- Ga vacancy near the interface of Al2O3 on GaN(0001), 6.1 Å into the GaN from interface 1, the Ga face, (0001), of GaN against Al2O3, at a site bonded to 4 N, Fermi level at the VBM of GaN, against α-Ga: HISS (remark: one site in one model; a hybrid's energy for a metal is a doubtful reference; not checked against measurements) E_form(q = 0) 8.07 eV, E_form(q = -1) 9.86 eV, E_form(q = -2) 12.13 eV
- Co_6 cluster adsorbed on Co(0001), no reaction with the surface: RPBE (remark: the same calculation in r2SCAN+rVV10 missed its lab check; a larger cell may hold a lower, longer shape) energy of the heaped or upright form less the flat-lying form 0.93 eV
- amorphous form of Ga2O3, Ga atom (bonded to 5 O; 3.35 Å from the defect) at an O vacancy holding one H (charge -1; as H on metal; the missing O was bonded to 3 Ga; nearest metals Ga at 1.7 Å, Ga at 1.9 Å, Ga at 2.2 Å, Ga at 2.7 Å and Ga at 3.2 Å): r2SCAN (remark: not checked against measurements; a learned potential made the glass; metals trap two of the electrons, and in HSE06 such forms are almost never as stable as charge +1; without the cell's charged background, about 0.2 eV higher per unit of positive charge; with the core hole its sign may differ) initial-state Ga 1s core-level shift (CLS) from the mean Ga binding energy in the defect-free film -0.10 eV, initial-state contribution to the Ga 1s binding energy shift, referenced to the same atom with no defect present 0.08 eV
- alpha-Al2O3 (space group R-3c), interstitial C, net spin 1 μB at charge +3 and 0 μB at charge +2: r2SCAN (remark: the same atoms are lower as another defect; such barriers missed their lab check, and real ones can be far lower) classical electron capture barrier at charge +3 from the configuration coordinate diagram 2.36 eV, Marcus barrier for electron capture in charge state +3 0.99 eV, classical h⁺ capture barrier (CCD curve crossing, q_initial = +2) 0.06 eV, Marcus-theory energy barrier to hole capture, initial charge +2 0.07 eV
- wolfram (space group Im-3m), (3 3 -2) surface plane, non-reconstructed, misoriented from the (110) plane: r2SCAN+rVV10 on rescaled PBEsol geometries (remark: not checked against measurements) vacuum work function 4.35 eV
- Si(001)/Si4O5N2 system, Si dangling bond (backed by three Si, a model of the Pb1 centre) near the interface, 1.0 Å into the Si from interface 2, total charge 0, reaction: Si-H + H′2 → Si-H′ + HH′: HISS (remark: one path at one site in one model; the same calculation in HSE06 missed its lab check) activation energy of the forward reaction 3.61 eV, activation energy for the reverse reaction, E_a,r 3.61 eV, energy change of the reaction (products minus reactants) 0.00 eV
- polar orthorhombic (Pca21) ZrO2 with Sm on 6.25% of the cation sites and compensating vacancies on 1.56% of the O sites, unstressed, a single quasi-random Zr30Sm2O63 supercell, uniform P reversal in which polar and spacer layers trade places: r2SCAN+rVV10 average displacement of the anions with respect to the cations 0.518 Å, path-averaged Z* per anion -1.97 e
- IGZO (space group R3m), Sn_{Ga} center, ordered structure, +1 charge state, defect concentration 1×10²⁰ cm⁻³, 300 K, RTA, electron-phonon scattering neglected: r2SCAN + T-matrix and Boltzmann transport (remark: this method missed its lab check on dopants that give free carriers; the defect's scattering is probably a little low; the real, disordered material conducts heat much less well) 50% accumulation frequency of the lattice thermal conductivity 1.7 THz, phonon mean free path Λ corresponding to a normalized cumulative thermal conductivity of 50% 210 nm